| compound | space group | system | method | remark | result |
|---|---|---|---|---|---|
| Nb6NiGa | Pm-3 | - | DFT (PBEsol) | - | lowest ω<sub>opt</sub>(Γ) (< 0 if imaginary) 90.57 1/cm |
| hexagonal lanthanum(III) oxide | - | +2.4% (10-10) biaxial strain, out-of-plane dimension fixed | PET-OMat-S (machine-learned potential) | - | strain energy 13.30 meV per atom; mean in-plane stress σ<sub>∥</sub> (positive = tensile) 5.082 GPa |
| tetragonal NaAgCdGeO<sub>4</sub> | I-4 | - | SevenNet-l3i5 (machine-learned potential) | - | volume per atom 15.3 Å^3/atom |
| monoclinic ZrMnAu<sub>4</sub> | C2/m | - | r²SCAN+rVV10 | - | formation energy from the elements -0.48 eV/atom |
| Cu2ZnSiO4 | I-4 | - | hybrid DFT (HSE06) | doubtful | calculated minimum vertical band gap 1.396 eV |
| rhombohedral NaAg<sub>2</sub>ScCl<sub>6</sub> | R-3 | [1-100] axis strained uniaxially by -1% | hybrid DFT (HSE06) | - | longitudinal stress in uniaxial tension (+) or compression (−) -0.303 GPa |
| MgCdZn2TeS3 | Cm | - | PET-OMAD-S (machine-learned potential) | - | polycrystalline shear wave velocity 2.235 km/s; Debye temperature Θ<sub>D</sub> from the average sound velocity 260.8 K |
| trigonal Hf<sub>3</sub>SSe<sub>2</sub>Te<sub>3</sub> | P3m1 | (0001) biaxial strain, ε = -3% | rVV10 | - | calculated E<sub>g</sub> 0.00 eV |
| rhombohedral Co<sub>2</sub>NiSn<sub>4</sub> | R-3m | in the unit cell of Co<sub>2</sub>AgSn<sub>4</sub> | DFT (PBEsol) | - | lowest ω<sub>opt</sub>(Γ) (< 0 if imaginary) 81.92 1/cm |
| rhombohedral barium hexafluoronickelate(IV) | R-3m | - | DFT (LDA) | - | formation energy from the elements -2.69 eV/atom |
| cubic ZrNi<sub>4</sub>Ag | F-43m | (001) biaxial strain, ε = -1.2% | DFT (r2SCAN) | - | volumetric mass density 9.377 g/cm³; nearest-neighbor distance averaged over all atoms 2.497 Å; minimum distance from Ni to its nearest neighbors 2.355 Å; longest Ni–neighbour distance in the first coordination sphere 2.407 Å; relative change in the (001) interplanar spacing 1.139 % |
| LaLu3O6 | Pmn21 | +2% biaxial strain in the (100) plane | DFT (r2SCAN) | without LO-TO splitting | highest Γ-point phonon frequency 587 1/cm |